Calculated properties

According to r²SCAN+SOC, monoclinic Y₆C₃Se₂S in C2/m, #12 (at 1.5 GPa) (remark: doubtful: the gap is so narrow that the bands may be crossed or inverted) has a theoretical smallest direct gap of 0.408 eV.